{"formula": "TiP₂Se₆", "sg": "R3", "xc": "r²SCAN+rVV10", "rms displacement of Ti along c at 298 K [Å]": 0.124, "√⟨u_⊥c²⟩ of Ti at 298 K [Å]": 0.094, "rms displacement of P along c at 298 K [Å]": 0.111, "√⟨u_⊥c²⟩ of P at 298 K [Å]": 0.097, "rms displacement of Se along c at 298 K [Å]": 0.125, "√⟨u_⊥c²⟩ of Se at 298 K [Å]": 0.112}